formula & system & functional & mean length of the bonds involved in the stretch [angstrom] \\
\hline
Q³ α-cristobalite SiO2(101) surface (4.9 SiOH nm⁻²) & band of the O-H stretch of OH bonded to Si (one mode per cell) at the reacting site before the step Zr-O-H* + HfCl4 → Zr-O-HfCl3* + HCl (earlier: ZrCl4 binds at O-H and loses Cl as HCl, then H2O replaces the grafted group's Cl with OH, releasing HCl (three times)), simulation cell of 1.6 nm² & rev-vdW-DF2 & 0.975 \\
β-Si3N4(0001) with NH2 and NH coverages of 6.0 and 6.0 nm⁻² & band of the Si-N stretch of NH2 bonded to Si (3 modes per cell) at the reacting site before the step N-H* + RuCp2 → N-Ru(C5H5)* + CpH, simulation cell of 1.5 nm² & DFT (PBEsol) & 1.732 \\